InGaZnO4 (amorphous, quench rate = 270 K/ps), Ga atom (neighbours O at 1.91, 1.93, 2.05, 2.10 and 2.12 Å; H at 1.76 Å; nearest metal Ga at 2.99 Å; 1.76 Å from the defect) at an O vacancy with one H 3.6 Å away (charge -1; as H on metal; the missing O was bonded to 2 In and 1 Ga; the metals nearest to the vacant site are Zn at 1.5 Å, In at 1.9 Å, Zn at 2.1 Å, Zn at 2.6 Å and Ga at 3.0 Å) by LAK on r2SCAN geometries (remark: such values missed their lab check; a learned potential made the glass; metals trap two of the electrons, and in HSE06 such forms are almost never as stable as charge +1; includes a lasting rearrangement of the glass) → quadrupole coupling C_Q of ⁷¹Ga 17.4 MHz, field-gradient asymmetry η 0.53
amorphous GaZnO_x (Ga/Zn = 5/1), Ga atom (bonded to 5 O; 3.20 Å from the defect) at an O vacancy (charge +2; the missing O was bonded to 3 Ga; nearest metals Ga at 1.8 Å, Ga at 2.0 Å, Ga at 2.4 Å, Ga at 3.2 Å and Ga at 3.2 Å) by LAK on r2SCAN geometries (remark: such values missed their lab check; a learned potential made the glass) → quadrupole coupling C_Q of ⁷¹Ga -18.6 MHz
amorphous Ga2O3, Ga atom (bonded to 4 O; 3.95 Å from the defect) at interstitial H (charge -1; as H on metal; nearest metals Ga at 1.6 Å, Ga at 2.3 Å, Ga at 3.0 Å, Ga at 3.1 Å and Ga at 3.2 Å) by r2SCAN meta-GGA (remark: such values missed their lab check; a learned potential made the glass; usually not the lowest form at this charge) → quadrupole coupling C_Q of ⁷¹Ga -19.7 MHz, field-gradient asymmetry η 0.83
amorphous InGaO_x (In/Ga = 2/1), Ga atom (neighbours O at 1.87, 1.88, 1.89 and 1.89 Å; nearest metal In at 2.90 Å; 2.15 Å from the defect) at an O vacancy (charge +2; the missing O was bonded to 1 In and 2 Ga; nearest metals Ga at 2.1 Å, Ga at 2.2 Å, In at 2.3 Å, Ga at 3.2 Å and In at 3.5 Å) by r2SCAN meta-GGA (remark: such values missed their lab check; a learned potential made the glass) → quadrupole coupling C_Q of ⁷¹Ga 29.2 MHz, field-gradient asymmetry η 0.42
amorphous InGaO_x (In/Ga = 1/2), Ga atom (bonded to 4 O; 2.51 Å from the defect) at interstitial H (charge +1; as a hydroxyl; nearest metals Ga at 2.4 Å, Ga at 2.5 Å, In at 2.5 Å, Ga at 2.6 Å and In at 2.8 Å) by HSE06 on r2SCAN geometries (remark: such values missed their lab check; a learned potential made the glass) → quadrupole coupling C_Q of ⁷¹Ga 13.8 MHz
amorphous GaZnO_x (Ga/Zn = 2/1), Ga atom (bonded to 4 O; 2.88 Å from the defect) at an O vacancy holding one H (charge +1; as H on metal; the missing O was bonded to 2 Ga and 1 Zn; nearest metals Ga at 1.7 Å, Zn at 3.0 Å, Ga at 3.0 Å, Ga at 3.2 Å and Ga at 3.5 Å) by r2SCAN meta-GGA (remark: such values missed their lab check; a learned potential made the glass; includes a lasting rearrangement of the glass) → quadrupole coupling C_Q of ⁷¹Ga 15.0 MHz, field-gradient asymmetry η 0.71
amorphous InGaZnO_x (In/Ga/Zn molar ratio 1/3/6), Ga atom (bonded to 4 O; 2.93 Å from the defect) at interstitial H (charge -1; as H on metal; nearest metals Ga at 1.6 Å, Ga at 2.0 Å, Ga at 2.9 Å, In at 3.0 Å and Zn at 3.3 Å) by LAK on r2SCAN geometries (remark: such values missed their lab check; a learned potential made the glass; usually not the lowest form at this charge) → quadrupole coupling C_Q of ⁷¹Ga -6.6 MHz
amorphous InGaZnO_x (In/Ga/Zn molar ratio 1/2/1), Ga atom (bonded to 5 O; 3.97 Å from the defect) at an O vacancy (charge 0; the missing O was bonded to 1 In and 2 Ga; nearest metals Ga at 1.5 Å, Ga at 1.6 Å, In at 2.3 Å, Zn at 2.9 Å and Zn at 2.9 Å) by LAK on r2SCAN geometries (remark: such values missed their lab check; a learned potential made the glass) → quadrupole coupling C_Q of ⁷¹Ga 10.5 MHz
amorphous InGaO_x (In/Ga = 1/5), Ga atom (bonded to 4 O at 1.83 to 1.91 Å) (the lower in coupling of 2 such), defect-free quenched configuration #5 by r2SCAN with semicore states (remark: such values missed their lab check; a learned potential made the glass) → quadrupole coupling C_Q of ⁷¹Ga -17.9 MHz
amorphous GaZnO_x (Ga/Zn = 1/2), Ga atom (bonded to 5 O; 3.07 Å from the defect) at an O vacancy holding two H (charge +2; as one H on metal and a hydroxyl; the missing O was bonded to 4 Zn; nearest metals Zn at 1.8 Å, Zn at 1.9 Å, Zn at 2.1 Å, Zn at 2.4 Å and Zn at 3.4 Å) by LAK on r2SCAN geometries (remark: such values missed their lab check; a learned potential made the glass; the sign means little, as η is near 1) → quadrupole coupling C_Q of ⁷¹Ga 21.2 MHz
amorphous GaZnO_x (Ga/Zn = 1/1), Ga atom (bonded to 4 O at 1.82 to 1.97 Å), defect-free quenched configuration #7 by LAK on r2SCAN geometries (remark: such values missed their lab check; a learned potential made the glass) → quadrupole coupling C_Q of ⁷¹Ga 23.0 MHz
amorphous InGaZnO_x (In/Ga/Zn molar ratio 1/4/1), Ga atom (bonded to 5 O; 3.74 Å from the defect) at interstitial H (charge -1; as H on metal; nearest metals Zn at 1.8 Å, In at 1.9 Å, Ga at 2.9 Å, Zn at 2.9 Å and In at 3.1 Å) by HSE06 on r2SCAN geometries (remark: such values missed their lab check; a learned potential made the glass; usually not the lowest form at this charge) → quadrupole coupling C_Q of ⁷¹Ga -12.3 MHz